Simulation summary

* orthorhombic N2 O2 Ti3 (space group Cmmm): r²SCAN energy width of the hyperbolic regime 0.00 eV, C*_ab 20, lightness index L* 52, CIELAB a* 18, color coordinate b* 8, smallest principal plasma frequency ħω_p 4.29 eV
* orthorhombic Al1 Au5 Ba10 (space group Fmm2): r²SCAN energy width of the hyperbolic regime 0.00 eV, C*_ab 14, lightness index L* 80, CIELAB a* 1, color coordinate b* 14, smallest principal plasma frequency ħω_p 1.42 eV